DFT results

compound; space group; system; functional; result
BaCaF4; No. 123; +2% isotropic strain within the (001) plane; PBE; "E_strained − E_unstrained 4.234 meV per atom; mean in-plane stress σ∥ (positive = tensile) 2.166 GPa"
NbP; No. 216; -; revPBE; D(E) averaged from about 0.2 eV below to about 0.2 eV above EF 1.082 states/eV per atom
Zr4CN3; Pm-3m; -; PBEsol; "D(E) averaged from about 0.2 eV below to about 0.2 eV above EF 0.290 states/eV per atom; Hill shear modulus 169.9 GPa; Hill Young's modulus EH 419.1 GPa; C11 569.9 GPa; C12 108.5 GPa; C44 138.1 GPa"
YAg2Al3; P6/mmm; on the lattice of YNi2Al3; LDA (VWN); D(E) averaged from about 0.4 eV below to about 0.4 eV above EF 0.368 states/eV per atom
MgIn2HfO6; P-3m1; -; MACE-MPA-0 (machine-learned potential); volume 13.0 Å3/atom
La2OSe2; P21/c; -0.8% biaxial strain in the (001) plane; PBEsol; "length of lattice vector a 8.810 Å; b 7.336 Å; unit-cell parameter c 7.411 Å; density 6.353 g/cm^3; avg. NN distance rNN 2.623 Å; shortest La–X distance (X in the first shell) 2.381 Å"
CaO7Sr2Ti2; No. 107; +1.5% isotropic strain within the (100) plane; PBE; "hole effective mass mh* harmonically averaged over directions 1.415 mₑ; E_strained − E_unstrained 4.866 meV per atom; mean in-plane stress σ∥ (positive = tensile) 4.162 GPa"
TaW4Ru3; P4/mmm; -; PBE; volume 15.6 Å3/atom